Calculated properties

We ran RPBE on S substituting for Cu at the (211) twin boundary in θ-CuAl2 (areal solute density 1.36 atoms/nm²) (remark: not checked against measurements; may include another fault beside the boundary) and found that its segregation energy from the same sort of site in bulk CuAl2 (negative if bound) (most stable site) is -0.69 eV.